First-principles data

MS-PBEl gives SrPdZn4 (space group P-6m2) a density of states within about 0.2 eV of the Fermi level of 0.514 states/eV per atom.